Relaxed structures from a DFT study of interstitial H at the Ga core of the Frank partial of vacancy type in GaAs (F-43m)

They can include metastable forms and reference structures, such as a clean host or a free molecule. Learned potentials proposed many of the starting structures, and made any amorphous part.

The defect in the dipole's cell (As308Ga308H, charge +1), relaxed in r2SCAN:
617
Lattice="21.3215 -21.2769 -1.8854 20.0624 21.2769 1.9412 0 0 16.0337" pbc="T T T"
As 23.967 -11.874 0.05
Ga 26.285 -11.037 0.026
As 26.288 -8.578 0.03
Ga 28.531 -7.597 -0.002
As 33.078 -7.478 0.019
Ga 7.861 -6.636 0.044
Ga 35.272 -6.262 0.048
As 28.484 -5.185 -0.006
Ga 24.015 -4.524 0.038
As 7.911 -4.168 0.033
Ga 30.554 -3.916 0.015
As 35.273 -3.735 0.05
Ga 10.275 -3.614 -0.029
Ga 3.35 -2.955 0.03
As 24.168 -2.092 0.031
Ga 26.468 -1.224 -0.022
As 3.495 -0.47 0.042
As 37.708 -0.352 0.05
As 19.106 -18.341 0.091
Ga 21.492 -17.579 0.094
As 21.583 -15.116 0.073
Ga 23.939 -14.337 0.059
Ga 16.961 -14.083 0.078
As 17.008 -11.621 0.072
Ga 19.354 -10.94 0.066
Ga 12.431 -10.397 0.079
As 19.382 -8.49 0.065
As 12.444 -7.942 0.092
Ga 21.705 -7.746 0.053
Ga 14.815 -7.386 0.062
As 21.714 -5.3 0.055
As 14.846 -4.955 0.065
Ga 17.194 -4.324 0.072
Ga 37.633 -2.848 0.056
As 17.254 -1.906 0.099
Ga 19.574 -1.171 0.078
Ga 12.7 -0.593 0.1
Ga 14.956 2.12 0.222
Ga 29.96 -1.656 0.587
As 12.601 1.739 0.875
Ga 9.469 7.565 1.786
As 7.357 6.183 1.938
As 14.092 7.659 1.923
As 9.527 10.023 1.875
As 16.306 11.029 1.949
Ga 11.685 11.312 1.903
Ga 27.456 -14.291 2.033
As 27.469 -11.788 2.039
Ga 29.676 -10.622 2.012
As 29.745 -8.162 2.028
Ga 25.148 -7.764 2.038
Ga 31.904 -6.855 2.04
As 25.146 -5.312 2.042
Ga 27.408 -4.394 2.022
As 31.886 -4.382 2.037
As 4.502 -3.833 2.032
Ga 6.89 -3.164 2.035
Ga 34.023 -2.963 2.046
As 27.714 -1.96 2.029
H 30.896 -1.607 2.023
Ga 23.046 -1.254 2.048
As 7.17 -0.651 2.024
As 34.047 -0.295 2.04
Ga 4.81 0.318 2.021
Ga 31.91 1.133 2.03
As 23.002 1.176 2.044
Ga 25.312 1.943 2.028
As 4.967 2.819 2.01
Ga 7.373 3.606 2.018
As 32.188 3.582 2.021
Ga 34.573 4.072 2.024
As 25.313 4.354 2.021
As 18.54 4.526 2.045
Ga 27.659 4.925 2.018
Ga 20.83 5.304 2.025
As 34.669 6.551 2.014
As 27.727 7.362 2.003
As 20.847 7.743 1.993
Ga 30.105 7.875 2.007
Ga 23.163 8.479 1.995
Ga 16.338 8.588 1.963
As 30.122 10.332 2
As 23.186 10.923 1.981
Ga 25.526 11.605 1.987
Ga 18.612 11.87 1.964
As 25.56 14.053 1.977
As 18.634 14.325 1.955
Ga 20.974 15.107 1.966
As 21.041 17.566 1.959
As 22.679 -18.407 2.102
Ga 17.938 -17.488 2.094
As 25.116 -15.147 2.067
As 18.065 -15.008 2.082
Ga 20.425 -14.276 2.079
As 20.479 -11.812 2.069
As 13.548 -11.325 2.073
Ga 22.814 -11.044 2.056
Ga 15.903 -10.709 2.076
As 22.84 -8.585 2.054
As 15.923 -8.259 2.077
As 8.956 -7.561 2.056
Ga 18.272 -7.617 2.07
Ga 11.307 -6.957 2.066
As 18.298 -5.181 2.076
As 11.322 -4.474 2.072
Ga 20.614 -4.448 2.062
Ga 13.733 -4.112 2.07
As 20.722 -2.014 2.065
As 13.708 -1.718 2.079
Ga 16.087 -1.071 2.086
Ga 38.951 0.455 2.051
As 16.26 1.32 2.098
Ga 18.528 2.096 2.064
Ga 13.992 5.264 2.128
As 11.569 4.744 2.538
As 12.745 1.5 3.389
Ga 29.968 -1.652 3.464
As 10.848 6.881 3.662
Ga 12.895 8.277 3.907
As 12.89 10.712 3.923
As 15.144 14.252 3.943
As 17.498 17.601 3.948
As 19.968 20.877 3.949
Ga 26.272 -11.036 4.043
As 26.28 -8.575 4.047
As 12.445 -7.931 4.047
Ga 28.508 -7.562 4.028
As 35.272 -3.736 4.047
Ga 3.35 -2.958 4.028
As 3.5 -0.475 4
Ga 1.161 0.397 3.996
Ga 35.357 0.516 4.023
As 30.577 0.594 4.025
As 26.41 1.149 4.047
Ga 21.871 2.016 4.048
Ga 15.041 2.116 4.031
As 8.553 2.614 4.046
As 35.619 3.054 4.031
Ga 3.747 3.652 3.996
As 28.747 4.124 4.046
As 21.92 4.451 4.036
Ga 31.133 4.51 4.049
Ga 24.23 5.187 4.039
Ga 17.434 5.351 4.047
As 31.211 6.964 4.023
Ga 33.58 7.493 4.023
As 24.274 7.619 4
As 17.438 7.783 3.987
Ga 26.614 8.276 3.987
Ga 19.736 8.589 3.997
As 26.641 10.711 3.986
As 19.747 11.037 3.975
Ga 29.014 11.257 4.001
Ga 15.13 11.776 3.952
Ga 22.074 11.799 3.982
As 22.117 14.255 3.972
Ga 24.47 14.971 3.982
Ga 17.463 15.133 3.956
Ga 19.868 18.401 3.957
As 19.107 -18.342 4.102
Ga 21.494 -17.583 4.107
As 21.581 -15.119 4.086
Ga 23.936 -14.341 4.074
Ga 16.947 -14.103 4.083
As 23.96 -11.876 4.063
As 17.001 -11.637 4.076
Ga 19.348 -10.948 4.074
Ga 12.436 -10.386 4.062
As 19.381 -8.497 4.072
Ga 21.704 -7.751 4.06
As 33.083 -7.491 4.054
Ga 14.813 -7.367 4.087
Ga 7.854 -6.632 4.06
Ga 35.273 -6.264 4.058
As 21.716 -5.305 4.063
As 28.47 -5.161 4.061
As 14.837 -4.93 4.097
Ga 24.018 -4.528 4.053
Ga 17.19 -4.321 4.079
As 7.896 -4.16 4.064
Ga 30.55 -3.908 4.054
Ga 37.632 -2.847 4.061
As 24.168 -2.097 4.063
As 17.255 -1.903 4.068
Ga 19.574 -1.165 4.052
Ga 26.469 -1.231 4.091
Ga 12.706 -0.786 4.136
As 37.707 -0.351 4.052
Ga 8.244 0.112 4.148
As 19.568 1.265 4.093
As 15.171 4.511 4.089
Ga 10.265 -3.639 4.178
Ga 11.026 3.091 4.252
As 10.35 -1.221 4.816
Ga 28.613 1.832 4.81
Ga 9.555 7.323 5.785
As 9.592 9.871 5.828
As 7.345 6.146 5.9
As 13.994 7.528 5.941
Ga 11.685 11.289 5.934
Ga 27.49 -14.312 6.046
As 27.484 -11.805 6.035
Ga 29.711 -10.671 5.952
As 29.765 -8.193 6.001
Ga 31.883 -6.799 6.04
As 4.465 -3.848 6.041
Ga 22.985 -1.262 6.047
As 34.133 -0.333 6.045
Ga 4.663 0.339 6.03
Ga 31.949 0.886 6.04
Ga 25.234 1.903 6.046
As 4.95 2.821 5.999
As 32.16 3.427 6.035
Ga 7.373 3.598 6.017
Ga 34.532 4.028 6.035
As 25.347 4.336 6.029
Ga 27.676 5.059 6.026
Ga 20.812 5.294 6.04
As 34.651 6.517 6.027
As 27.711 7.459 6.014
As 20.857 7.736 5.997
Ga 30.106 7.895 6.021
Ga 16.251 8.52 5.982
Ga 23.17 8.482 6
As 30.128 10.347 6.011
As 23.187 10.923 5.988
As 16.281 10.982 5.962
Ga 25.531 11.588 5.995
Ga 18.591 11.847 5.974
As 25.558 14.041 5.99
As 18.624 14.309 5.963
Ga 20.967 15.098 5.971
As 21.039 17.56 5.962
As 22.691 -18.406 6.114
Ga 17.934 -17.491 6.103
As 25.135 -15.149 6.075
As 18.057 -15.012 6.091
Ga 20.416 -14.28 6.087
As 20.471 -11.817 6.079
As 13.532 -11.315 6.079
Ga 22.805 -11.049 6.067
Ga 15.896 -10.731 6.08
As 22.829 -8.592 6.066
As 15.919 -8.285 6.078
Ga 25.135 -7.772 6.053
As 8.968 -7.567 6.062
Ga 18.266 -7.629 6.076
Ga 11.355 -7.088 6.079
As 25.123 -5.326 6.065
As 18.287 -5.194 6.08
As 11.407 -4.661 6.085
Ga 20.602 -4.46 6.065
Ga 27.369 -4.384 6.084
As 31.88 -4.27 6.053
Ga 13.743 -4.007 6.102
Ga 6.832 -3.164 6.065
Ga 34.069 -2.947 6.053
As 20.666 -2.026 6.066
As 27.661 -1.975 6.146
As 13.854 -1.564 6.143
Ga 16.204 -1.029 6.085
As 6.922 -0.635 6.085
Ga 38.958 0.454 6.057
As 22.95 1.166 6.051
As 16.058 1.373 6.136
Ga 18.391 2.111 6.079
As 18.51 4.537 6.07
Ga 13.896 5.077 6.076
As 12.108 3.434 6.385
As 10.382 -1.185 7.344
Ga 28.605 1.808 7.282
As 10.703 6.858 7.842
Ga 12.828 8.192 7.942
As 12.878 10.656 7.942
Ga 26.282 -11.045 8.044
As 26.283 -8.589 8.049
Ga 28.531 -7.625 8.023
As 28.507 -5.222 8.048
As 7.911 -4.166 8.049
Ga 10.275 -3.613 7.986
Ga 3.35 -2.955 8.047
Ga 29.491 -1.702 7.96
Ga 26.308 -1.273 8.05
Ga 8.331 0.208 7.965
Ga 1.159 0.399 8.035
As 30.538 0.474 8.026
As 26.391 1.122 8.043
As 8.584 2.821 8.045
As 35.617 3.044 8.039
Ga 3.767 3.652 8.005
As 28.734 4.112 8.013
As 21.923 4.451 8.039
Ga 31.123 4.476 8.023
Ga 24.229 5.191 8.012
As 31.206 6.939 8.02
Ga 33.569 7.493 8.026
As 24.269 7.622 8.011
As 17.448 7.781 7.982
Ga 26.609 8.275 8.031
Ga 19.743 8.586 7.991
As 26.636 10.709 8.011
As 19.747 11.033 7.98
Ga 29.008 11.255 8.012
Ga 15.112 11.76 7.958
Ga 22.072 11.794 7.988
As 15.141 14.245 7.952
As 22.108 14.248 7.979
Ga 24.457 14.961 7.987
Ga 17.462 15.13 7.963
As 17.501 17.601 7.953
Ga 19.875 18.404 7.964
As 19.993 20.881 7.956
As 19.105 -18.343 8.108
Ga 21.491 -17.581 8.11
As 21.58 -15.119 8.089
Ga 23.937 -14.341 8.076
Ga 16.941 -14.108 8.095
As 23.964 -11.879 8.066
As 16.994 -11.641 8.088
Ga 19.341 -10.956 8.083
Ga 12.428 -10.403 8.095
As 19.368 -8.506 8.082
As 12.44 -7.946 8.107
Ga 21.69 -7.763 8.071
As 33.07 -7.454 8.051
Ga 14.811 -7.391 8.077
Ga 7.861 -6.634 8.06
Ga 35.275 -6.256 8.068
As 21.688 -5.32 8.075
As 14.841 -4.959 8.079
Ga 23.984 -4.546 8.066
Ga 17.188 -4.328 8.084
Ga 30.55 -3.882 8.057
As 35.28 -3.732 8.065
Ga 37.639 -2.849 8.071
As 24.041 -2.115 8.084
As 17.236 -1.91 8.104
Ga 19.55 -1.17 8.076
Ga 12.702 -0.592 8.114
As 3.495 -0.47 8.059
As 37.712 -0.354 8.065
Ga 35.363 0.512 8.059
As 19.567 1.26 8.053
Ga 21.865 2.017 8.053
As 15.113 4.523 8.119
Ga 17.39 5.351 8.079
Ga 14.956 2.119 8.236
Ga 10.727 4.351 8.162
As 12.602 1.738 8.891
Ga 9.47 7.564 9.801
As 14.096 7.654 9.944
As 9.53 10.023 9.888
Ga 11.681 11.326 9.93
Ga 29.684 -10.636 10.029
As 29.755 -8.176 10.045
Ga 27.398 -4.38 10.038
As 4.502 -3.833 10.049
As 27.728 -1.954 10.045
As 7.171 -0.651 10.041
Ga 4.811 0.318 10.038
Ga 31.862 0.965 10.046
Ga 25.299 1.95 10.045
As 4.968 2.819 10.027
As 32.15 3.458 10.038
Ga 7.374 3.606 10.034
Ga 34.534 4.022 10.041
As 25.301 4.36 10.037
Ga 27.648 4.923 10.033
Ga 20.828 5.304 10.042
As 7.358 6.182 9.954
As 34.645 6.512 10.03
As 27.723 7.361 10.019
As 20.845 7.743 10.009
Ga 30.102 7.866 10.024
Ga 23.16 8.482 10.011
Ga 16.34 8.586 9.98
As 30.119 10.326 10.016
As 23.185 10.925 9.998
As 16.308 11.027 9.967
Ga 25.525 11.608 10.004
Ga 18.614 11.869 9.981
As 25.559 14.055 9.994
As 18.636 14.324 9.971
Ga 20.975 15.106 9.982
As 21.042 17.566 9.974
As 22.679 -18.407 10.119
Ga 17.937 -17.493 10.111
As 25.116 -15.149 10.083
As 18.06 -15.014 10.098
Ga 20.421 -14.281 10.095
Ga 27.456 -14.294 10.05
As 20.474 -11.818 10.086
As 27.47 -11.793 10.055
As 13.54 -11.337 10.088
Ga 22.81 -11.05 10.073
Ga 15.895 -10.721 10.092
As 22.833 -8.593 10.071
As 15.913 -8.269 10.093
Ga 25.142 -7.771 10.054
As 8.954 -7.56 10.071
Ga 18.262 -7.628 10.087
Ga 11.306 -6.958 10.082
Ga 31.879 -6.798 10.056
As 25.14 -5.321 10.059
As 18.278 -5.192 10.092
As 11.321 -4.475 10.088
Ga 20.592 -4.458 10.078
As 31.884 -4.264 10.053
Ga 13.732 -4.113 10.086
Ga 6.89 -3.163 10.052
Ga 34.061 -2.927 10.062
As 20.641 -2.022 10.082
As 13.705 -1.719 10.095
Ga 22.933 -1.242 10.065
Ga 16.084 -1.074 10.102
As 34.07 -0.307 10.057
Ga 38.952 0.454 10.068
As 22.983 1.184 10.061
As 16.258 1.318 10.114
Ga 18.525 2.094 10.081
As 18.539 4.524 10.062
Ga 13.995 5.259 10.147
As 11.57 4.743 10.554
As 12.746 1.498 11.407
As 10.848 6.881 11.679
Ga 12.895 8.276 11.923
As 12.892 10.713 11.939
Ga 28.507 -7.592 12.037
As 28.493 -5.198 12.039
Ga 30.549 -3.879 12.045
Ga 3.351 -2.958 12.046
As 24.044 -2.116 12.045
As 3.5 -0.475 12.017
Ga 1.161 0.397 12.013
As 26.392 1.119 12.046
Ga 15.042 2.112 12.05
As 35.617 3.046 12.05
Ga 3.747 3.65 12.012
Ga 31.123 4.475 12.049
As 31.205 6.937 12.031
Ga 33.572 7.477 12.036
As 24.271 7.624 12.017
As 17.44 7.781 12.005
Ga 26.612 8.278 12.001
Ga 19.737 8.588 12.015
As 26.639 10.713 12.001
As 19.748 11.036 11.992
Ga 29.014 11.258 12.015
Ga 15.132 11.776 11.969
Ga 22.075 11.799 12
As 15.147 14.253 11.959
As 22.118 14.255 11.989
Ga 24.471 14.972 12
Ga 17.467 15.132 11.973
As 17.501 17.6 11.964
Ga 19.87 18.401 11.974
As 19.969 20.877 11.965
As 19.107 -18.343 12.119
Ga 21.493 -17.584 12.123
As 21.579 -15.121 12.102
Ga 23.934 -14.345 12.091
Ga 16.945 -14.106 12.101
As 23.957 -11.881 12.08
As 16.998 -11.641 12.093
Ga 19.344 -10.954 12.09
Ga 26.27 -11.044 12.059
Ga 12.436 -10.388 12.077
As 26.275 -8.586 12.061
As 19.371 -8.505 12.088
As 12.443 -7.933 12.063
Ga 21.694 -7.763 12.076
As 33.075 -7.467 12.055
Ga 14.811 -7.369 12.104
Ga 7.855 -6.632 12.077
Ga 35.276 -6.258 12.073
As 21.692 -5.32 12.077
As 14.832 -4.932 12.115
Ga 23.989 -4.547 12.057
Ga 17.185 -4.324 12.1
As 7.897 -4.16 12.081
As 35.28 -3.733 12.065
Ga 37.639 -2.848 12.079
As 17.237 -1.905 12.095
Ga 29.491 -1.7 12.138
Ga 26.314 -1.277 12.05
Ga 19.55 -1.164 12.088
As 37.711 -0.353 12.07
As 30.54 0.475 12.068
Ga 35.362 0.514 12.055
As 19.561 1.266 12.113
Ga 21.862 2.02 12.068
As 8.554 2.613 12.063
As 28.735 4.106 12.054
As 15.174 4.506 12.107
As 21.916 4.454 12.055
Ga 24.224 5.192 12.057
Ga 17.436 5.348 12.065
Ga 10.266 -3.639 12.196
Ga 12.709 -0.786 12.156
Ga 8.245 0.112 12.165
Ga 11.027 3.091 12.269
As 10.352 -1.221 12.835
Ga 28.606 1.807 12.803
Ga 9.556 7.32 13.803
As 9.596 9.87 13.849
As 7.345 6.144 13.917
Ga 11.68 11.303 13.939
Ga 29.711 -10.672 13.973
As 29.766 -8.193 14.018
Ga 27.371 -4.381 14.018
As 31.882 -4.271 14.048
As 27.667 -1.97 13.96
Ga 4.663 0.339 14.047
Ga 25.234 1.903 14.04
As 4.95 2.821 14.016
As 32.159 3.427 14.042
Ga 7.373 3.598 14.035
As 25.347 4.337 14.04
Ga 27.677 5.058 14.035
As 34.65 6.515 14.044
As 13.997 7.524 13.954
As 27.711 7.46 14.024
As 20.858 7.736 14.017
Ga 30.106 7.894 14.025
Ga 16.253 8.519 13.998
Ga 23.171 8.482 14.02
As 30.127 10.346 14.021
As 23.187 10.924 14.006
As 16.283 10.981 13.978
Ga 25.531 11.588 14.012
Ga 18.593 11.847 13.991
As 25.559 14.041 14.007
As 18.626 14.308 13.98
Ga 20.968 15.098 13.989
As 21.04 17.56 13.98
As 22.69 -18.406 14.132
Ga 17.936 -17.489 14.119
As 25.134 -15.149 14.092
As 18.06 -15.008 14.108
Ga 20.419 -14.278 14.103
Ga 27.49 -14.312 14.064
As 20.474 -11.815 14.096
As 27.485 -11.805 14.052
As 13.537 -11.305 14.095
Ga 22.807 -11.047 14.083
Ga 15.9 -10.725 14.097
As 22.83 -8.59 14.081
As 15.922 -8.28 14.096
Ga 25.136 -7.769 14.063
As 8.969 -7.568 14.079
Ga 18.268 -7.625 14.095
Ga 11.356 -7.088 14.096
Ga 31.884 -6.799 14.052
As 25.125 -5.323 14.061
As 18.287 -5.191 14.099
As 11.407 -4.661 14.103
Ga 20.603 -4.458 14.086
Ga 13.743 -4.008 14.122
As 4.466 -3.848 14.059
Ga 6.832 -3.164 14.082
Ga 34.069 -2.947 14.07
As 20.667 -2.025 14.094
Ga 22.986 -1.262 14.08
Ga 16.204 -1.03 14.117
As 6.922 -0.635 14.101
As 34.132 -0.332 14.069
Ga 38.958 0.453 14.078
Ga 31.947 0.886 14.056
As 22.95 1.167 14.067
Ga 18.392 2.111 14.102
Ga 34.531 4.027 14.052
As 18.511 4.537 14.09
Ga 13.897 5.074 14.092
Ga 20.813 5.294 14.061
As 13.854 -1.564 14.166
As 16.058 1.372 14.158
As 12.107 3.434 14.402
Ga 28.614 1.835 15.275
As 10.38 -1.186 15.363
As 10.702 6.858 15.86
As 12.878 10.657 15.943
Ga 8.331 0.207 15.982
As 26.411 1.156 16.041
Ga 3.767 3.652 16.022
As 28.746 4.131 16.022
Ga 31.133 4.512 16.023
Ga 24.235 5.185 16.03
As 31.21 6.965 16.028
Ga 33.577 7.506 16.04
As 24.272 7.619 16.028
As 17.448 7.782 16
Ga 12.827 8.192 15.95
Ga 26.613 8.272 16.047
Ga 19.743 8.587 16.01
As 26.637 10.707 16.028
As 19.748 11.033 15.998
Ga 29.009 11.253 16.027
Ga 15.112 11.76 15.972
Ga 22.073 11.794 16.007
As 15.141 14.245 15.966
As 22.108 14.248 15.997
Ga 24.457 14.96 16.004
Ga 17.462 15.131 15.98
As 17.501 17.601 15.974
Ga 19.875 18.404 15.982
As 19.993 20.881 15.973
Ga 1.159 0.399 16.052
Ga 35.358 0.514 16.092
As 30.572 0.593 16.069
As 19.574 1.259 16.074
Ga 21.875 2.014 16.073
As 8.584 2.82 16.063
As 35.619 3.05 16.058
As 21.928 4.449 16.059
As 15.113 4.525 16.136
Ga 17.39 5.353 16.098
Ga 10.727 4.351 16.179
